Calculations on Hf$_{2}$MnAl$_{3}$ (space group P6$_{3}$/mmc) with r2SCAN yield a states at the Fermi level per eV per atom of its element (Hf 5d) of 0.81, a states at the Fermi level per eV per atom of its element (Mn 3d) of 0.58 and a states at the Fermi level per eV per atom of its element (Al 3p) of 0.11.